DFT results

formula; symmetry; case; method; remark; result
Y2IrSi2; C2/m; Zn substituting for Si (next to 1 Ir, 1 Si and 7 Y), 1 in 12; r2SCAN+rVV10; doubtful: the average over energy may be far from the value at the Fermi level itself, and can even change the other way; DOS within ~0.4 eV of E_F 0.535 states/eV per atom
TiW3N4; Imm2; -; DFT-HSE06; -; calculated energy gap 0.00 eV
Mn2CoAl; F-43m, #216; Au replacing Co, 12.5% Au doping; r2SCAN+rVV10; -; "total spin moment m_s of the cell 66 μB; maximum local spin moment 3.786 μB"
B2 CoSi; -; W replacing Co, sublattice concentration 1/16; DFT-r2SCAN; -; "unit-cell parameter a 2.783 Å; average distance from the dopant site to its 8 nearest neighbors 2.471 Å; volumetric strain based on volume per atom 2.113 %"